We ran EV93 on Fe3Ga2 in R-3m and found that its net magnetic moment μ is 1.20 μ_B/atom. We ran HSE06 on a (010) slab of FeBi2F8 in C2/m (3.7 Å film) and found that its net magnetic moment μ is 0.36 μ_B/atom.